First-principles data

Compound  Space group  Theory  Computed band gap with spin-orbit coupling [eV]
Cs2Hg2SnI4  I4/mmm, tetragonal  r2SCAN+rVV10  0.00
Hf2ZnN  Cmcm, orthorhombic  r²SCAN  0.00
PuAm4O10  I4/mmm, tetragonal  r²SCAN  0.00
Pt12Sn3Bi  P4/mmm, tetragonal  r²SCAN  0.00
Ba2AuZn4Al3  P-4m2  r²SCAN  0.00
UPu2HfN4  P2/m, monoclinic  r²SCAN  0.00
V6W5Ru  Immm, orthorhombic  r²SCAN  0.00
WTe3  P21/c, monoclinic  r2SCAN+rVV10  0.00
Hg2GaCl  P21/m, monoclinic  HSE  0.00
Au2BiSb3  R-3, rhombohedral  HSE  0.00
Sc3IrPd2Sn3  P-62m, hexagonal  r²SCAN  0.00
Ba2CuAu3Al4  P-4m2, tetragonal  r²SCAN  0.00
La2GeTe  Pmmn  HSE  0.00
MnPd3Pt4  I4/mmm, tetragonal  r²SCAN  0.00
HfZrSi2  Pmc21, orthorhombic  HSE  0.00
Ca3Pt7Si2  R-3m  r²SCAN  0.00